Calculated properties

Calculations on a 2D sheet of rhombohedral VTe2H (space group R3m) (1 layer) with PET-OMat-S+D3(BJ) (machine-learned potential) yield a cleavage energy Ecl of 0.61 J/m².
Calculations on a rhombohedral Sc4RhNi2(0001) slab (space group R-3m) (14.4 Å film) with TASK yield a near-Fermi-level density of states (DOS, window half-width ≈ 0.2 eV) of 0.434 states/eV per atom.
Calculations on a tetragonal SrScP(100) slab (space group P4/nmm) (4.2 Å film) with PBEsol yield a surface formation energy of 0.82 J/m².
Calculations on CsRbSc2S4 (space group Pm) with MACE-MPA-0 (machine-learned potential) yield a mean atomic volume of 25.7 A^3/atom.
With PBEsol, we obtain for a neutral Fe vacancy in CaFe4Al8 (space group I4/mmm) (26-atom cell, from the pure elements) (remark: doubtful: it relaxed to a cell whose proportions differ from the given one's by over 8%) an E_f of 1.88 eV.
With PBEsol, we obtain for tetragonal Sc3PdNi2 (space group P4/mmm) an enthalpy of formation of -0.63 eV per atom.
With HISS, we obtain for a 2D sheet of HfSnSSe3 a computed largest eigenvalue gap in the neighborhood of the Fermi level of 1.730 eV and a computed electronic gap between occupied and empty levels of 1.730 eV.
Calculations on an orthorhombic Ti5NbAl6(001) slab (space group Immm) (17.8 Å film) with r2SCAN yield a WF of 4.04 eV.
Calculations on tetragonal V3B2 (space group P4/mbm) with HSE06 yield a near-Fermi-level density of states (DOS, window half-width ≈ 0.4 eV) of 0.253 states/eV per atom.
With HLE17, we obtain for a cubic platinum pernitride(001) slab (space group Pa-3) (4.8 Å film) (remark: doubtful: the cell's symmetry or starting geometry may have kept it from a lower structure) an electron affinity of 5.70 eV.
With PET-MAD-S 1.6 (machine-learned potential), we obtain for orthorhombic Ga5Ge (space group Cmmm) an enthalpy of formation of 0.21 eV per atom.
Calculations on Au at the Si position (Au_{Si}) in zinc silicate-V (1 in 4) with SCAN+rVV10 (remark: doubtful: it includes the strain energy of another functional's geometry) yield a substitution energy of 11.17 eV.
With rev-vdW-DF2, we obtain for a neutral Zn-on-Mg antisite defect (Zn_{Mg}) (next to 2 Zn) in orthorhombic SrMg4Zn (space group Pmma) (24-atom cell, from the pure elements) (remark: doubtful: it includes the strain energy of another functional's geometry) an E_f of -0.01 eV.
Calculations on Se at the Te position (Se_{Te}) (site 2 of 2) in orthorhombic La4GeTe3 (space group Cmmm) (1 in 12) with HSE06 yield a near-Fermi-level density of states (DOS, window half-width ≈ 0.4 eV) of 0.358 states/eV per atom.
With PET-MAD-S 1.6 (machine-learned potential), we obtain for monoclinic La3Rh18Ga2Si10 (space group C2) (far pair) a defect pairing energy (negative when pairing is favourable) of 0.045 eV.
With PBEsol, we obtain for Fe at the Pd position (Fe_{Pd}) in tetragonal Ti2IrPdCu2Al2 (space group P-4m2) (1 in 4) a substitution energy of 0.87 eV.
With PBEsol, we obtain for an orthorhombic LaCrS3(010) slab (space group Pnma) (7.5 Å film) a surface formation energy of 0.92 J/m².
With r2SCAN+D4, we obtain for Ga at the Hg position (Ga_{Hg}) in cubic ordered Mg0.75Hg0.25Se (space group P-43m) (1 in 4) a substitution energy of 0.24 eV.
With SevenNet-0 (machine-learned potential), we obtain for a neutral missing Ir atom (v_{Ir}) (site 1 of 5) in tetragonal ordered Hf0.75Ti0.25Ir3 (space group P4/mmm) (32-atom cell, from the pure elements) an E_f of 1.80 eV.
With r2SCAN+SOC, we obtain for rhombohedral ordered W0.625Mo0.375 (space group R32) a near-Fermi-level density of states (DOS, window half-width ≈ 0.4 eV) of 0.451 states/eV per atom.
With PBEsol+DMFT, we obtain for a tetragonal GdCr2Si2(100) slab (space group I4/mmm) (3.8 Å film) a largest paramagnetic-state d-shell local moment at long times of 1.036 μ_B, a maximum instantaneous local moment of a d shell of 2.321 μ_B and a quasiparticle mass renormalisation of 1.755.
With HSE06, we obtain for Ni at the Si position (Ni_{Si}) in tetragonal Sc4SiTe3 (space group I4/mmm) (1 in 4) a substitution energy of 1.15 eV.
Calculations on Zn at the Al position (Zn_{Al}) (site 2 of 2) in monoclinic Hf4Nb2Al3C3 (space group C2/c) (1 in 6) with PBEsol (remark: doubtful) yield a substitution energy of 0.59 eV.
Calculations on Cd at the Y position (Cd_{Y}) in tetragonal Y2BiO2 (space group I4/mmm) (25% Cd) with HSE06 yield a near-Fermi-level density of states (DOS, window half-width ≈ 0.4 eV) of 0.167 states/eV per atom.
Calculations on monoclinic Cu2ZnSnSeTe3 (space group Cm) with PBEsol yield an enthalpy of formation of -0.21 eV per atom.
Calculations on rhombohedral LiFeHf2O6 (space group R3) with PBEsol yield a second-order elastic constant C44 of 48.07 GPa, a largest normal-mode wavenumber at the simulation cell's Brillouin-zone center of 691.1 cm^-1, a maximum local spin moment of 3.893 μ_B, a ν_VRH of 0.311, a polycrystalline longitudinal sound velocity of 5.361 km s⁻¹ and a polycrystalline transverse sound velocity of 2.807 km s⁻¹.
Calculations on a monoclinic Na3ErCl6(010) slab (space group P2_1/c) (7.3 Å film) with HSE06 yield a magnetic moment per atom of 0.30 Bohr magnetons per atom.
With r2SCAN, we obtain for a trigonal barium cuprate(10-10) slab (space group P3_121) (11.4 Å film) a computed band gap Eg of 0.00 eV.
Calculations on La at the Sr position (La_{Sr}) in orthorhombic SrMg2Au (space group Cmcm) (1 in 8) with PBEsol yield a near-Fermi-level density of states (DOS, window half-width ≈ 0.4 eV) of 0.552 states/eV per atom.
Calculations on the (010) surface of KSnH (space group P21/m) (9.2 Å film) with r2SCAN yield a slab thickness d between the centres of the outermost atoms of 7.262 Å and a minimum distance between any two atoms of 1.805 Å.
With vdW-DF2, we obtain for Bi at the Sn position (Bi_{Sn}) in wurtzite-stannite Ag2HgSnS4 (1 in 4) (remark: doubtful: it includes the strain energy of another functional's geometry) a substitution energy of 1.09 eV.
Calculations on a neutral missing Mg atom (v_{Mg}) (13-fold site) in hexagonal Mg6YAg4 (space group P-6m2) (33-atom cell) with PBEsol yield a near-Fermi-level density of states (DOS, window half-width ≈ 0.4 eV) of 0.443 states/eV per atom.